Task: estimate the r2SCAN+rVV10 result for monoclinic GeSbSe [C2/m].
Answer: volume 28.3 Å³ per atom

Task: estimate the r2SCAN result for monoclinic Y2Zr3Ru2 [C2/c].
Answer: shear modulus 26 GPa and Young's modulus 71 GPa

Task: estimate the AMSET without the carriers' screening of phonons (r2SCAN's bands fitted to HSE06's, with spin-orbit coupling) result for corundum-type indium oxide (temperature: 900, bands: hse06, carriers: electrons, doping: 19).
Answer: mobility of electrons at 900 K by AMSET 32 cm²/(V s), mobility of electrons at 900 K by AMSET along the second-best axis 33 cm²/(V s), share of polar phonons in the pure crystal's scattering of electrons at 900 K 99 %, rate at which polar phonons scatter electrons in the pure crystal at 900 K 239.2 per ps, mobility with 10¹⁹ electrons per cm³ at 900 K by AMSET 27 cm²/(V s) and conductivity with 10¹⁹ electrons per cm³ at 900 K by AMSET 44 S/cm

Q: What does AMSET (on r2SCAN's bands) give for triclinic Ge8Se7S [P-1] (wavelength: 670, thickness: 2500, diameter: 30, bias: 5, gap: HSE06, bands: semilocal, hole mobility: 60, shift: -0.2) (remark: with an input set by hand)?
A: The mobility of electrons in the photodiode is 250.8 cm²/(V s).

Q: What does r2SCAN+U give for monoclinic bismuth pyrotitanate [P2_1]?
A: The formation energy is -2.44 eV per atom.

Q: What does r2SCAN give for hexagonal MgV2B6 [P6/mmm]?
A: The density is 4.23 g/cm³, the energy above competing phases is 25 meV/atom, the cohesive energy is 5.93 eV/atom and the states at Fermi level is 0.36 per eV per atom.

Task: estimate the Boltzmann equation in PET-OMat, on a structure that the potential relaxed and DFT didn't result for rhombohedral CuVO2 [R-3m] (temperature: 300).
Answer: mean lattice thermal conductivity at 300 K by the Boltzmann equation in a learned potential 16.73 W/(m K), lattice thermal conductivity in its best direction at 300 K by the Boltzmann equation in a learned potential 23.08 W/(m K), lattice thermal conductivity in its worst direction at 300 K by the Boltzmann equation in a learned potential 13.55 W/(m K), ratio of the best direction's lattice thermal conductivity to the worst's at 300 K by the Boltzmann equation in a learned potential 1.70, mean lattice thermal conductivity with one isotope of each element at 300 K by the Boltzmann equation in a learned potential 16.82 W/(m K) and mean width of the phonons, as a share of their frequency, at 300 K by the Boltzmann equation in a learned potential 6.56 %

Q: What does r2SCAN+U give for cubic Ba2PtTiO6 [Fm-3m] (temperature: 300)?
A: The lattice thermal conductivity along c at 300 K by the Boltzmann equation in r2SCAN+U is 7.34 W/(m K).